{"formula": "MgMnF4 (110)", "sg": "C2/c", "case": "9.2 Å film", "xc": "WC", "electron affinity [eV]": 2.4}
{"formula": "V7Ir", "sg": "Im-3m", "xc": "PBEsol", "volume [Å³/atom]": 13}
{"formula": "HfTi2C (100)", "sg": "Cmmm", "case": "11.4 Å film", "xc": "HSE06", "calculated band gap [eV]": 0.0}
{"formula": "CsRb2IrO4", "sg": "I-4m2", "case": "N_{O} center, 1 in 16", "xc": "LDA", "remark": "doubtful: the moment doesn't fit the electron count, so bands are partly filled on this k-mesh", "calculated widest gap near the Fermi level [eV]": 0.500, "calculated gap between filled and empty levels [eV]": 0.000}
{"formula": "AuCu6Sn5", "sg": "P-6m2", "case": "neutral Cu interstitial, 36-atom cell, from the pure elements", "xc": "optB88-vdW", "remark": "doubtful: it includes the strain energy of another functional's geometry", "formation energy [eV]": -0.6}
{"formula": "Fe3Co2PtNi6", "sg": "Pm", "xc": "EAM (force field)", "remark": "doubtful: it relaxed to a cell whose proportions differ from the given one's by over 8%", "shear modulus (Hill average) [GPa]": 60.52, "Young's modulus (Hill average) [GPa]": 162.4, "highest zone-centre vibration of the computed cell [cm⁻¹]": 307.5, "energy of mixing from FePtNi2 and FeCoNi2 in the Pm structure [meV/atom]": 1.813, "Poisson's ratio (Hill average)": 0.342, "longitudinal speed of sound in a polycrystal [km/s]": 4.955}
{"formula": "Ir6Cu6Al11Ga", "sg": "Cm", "case": "far pair", "xc": "r2SCAN", "shortest distance between the two Ga atoms [Å]": 4.757}
{"formula": "Cu2Al (001)", "sg": "I4_1/amd", "case": "11.1 Å film", "xc": "HSE06", "density of states within about 0.2 eV of the Fermi level [states/eV per atom]": 0.215}
{"formula": "YAgOSe (11-20)", "sg": "R-3m", "case": "9.9 Å film", "xc": "PBEsol", "surface energy [J/m2]": 0.6}
{"formula": "SnPtSe4", "sg": "P-3m1", "case": "neutral Sn vacancy, 24-atom cell", "xc": "r2SCAN+rVV10", "density of states within about 0.4 eV of the Fermi level [states/eV per atom]": 0.260}
{"formula": "Sc4CN (010)", "sg": "C2/m", "case": "4.9 Å film", "xc": "r2SCAN+D3(BJ)", "density of states within about 0.2 eV of the Fermi level [states/eV per atom]": 1.006}
{"formula": "HfTaSe", "sg": "P4/nmm", "case": "two-dimensional structure, 1 layer", "xc": "r2SCAN+D3(BJ)", "work function [eV]": 4.0}
{"formula": "Sc2IrAg (110)", "sg": "Fm-3m", "case": "9.3 Å film", "xc": "HSE12s+SOC", "density of states within about 0.2 eV of the Fermi level [states/eV per atom]": 0.557}
{"formula": "NiAgF2 (11-20)", "sg": "R-3m", "case": "4.4 Å film", "xc": "PBEsol", "work function [eV]": 4.2}
{"formula": "SrAu2ZnGa", "sg": "I-4m2", "xc": "PBEsol", "volume [Å³/atom]": 21}
{"formula": "Ba2Lu2O5", "sg": "P4/mmm", "case": "Zr_{Lu} center, 1 in 8", "xc": "AM05", "net spin moment of the cell [μB]": 0.977, "largest spin moment on one atom [μB]": 0.083}